Task: estimate the DFT-r2SCAN result for cobalt palladium germanide (Co$_2$Pd$_{16}$Ge$_9$) (Amm2).
Answer: shear modulus μ 41 GPa and Young's modulus 114 GPa